formula & space group & system & theory & remark & result \\
\hline
Ta4Mo3 & #12 & (100) surface, film 15.2 angstroms in thickness & DFT (LDA) & doubtful: it includes the strain energy of another functional's geometry & surface energy 3.25 J/m² \\
HfRuNiSi2 & #119 & neutral Ru on the Hf site, 25-site supercell, all Δμ = 0 relative to the elemental phases & BEEF-vdW & doubtful: it includes the strain energy of another functional's geometry & formation energy 2.81 eV \\
L12 Pt3In & #221 & (111) surface, film 4.6 angstroms in thickness & r2SCAN+D3(BJ)+SOC & - & surface energy 1.88 J/m² \\
KIrS2 & #164 & (11-20) surface, film 7.3 angstroms in thickness & DFT-HSE06 & - & mean distance to the nearest neighbour 2.489 Å; distance between the film's outermost nuclei 6.712 Å; shortest distance between two atoms 2.246 Å \\